{"formula": "Sr4SbAs", "sg": "No. 63", "xc": "HSEsol", "mixing enthalpy with respect to I4/mmm Sr2Sb and I4/mmm Sr2As [meV atom⁻¹]": 14.23}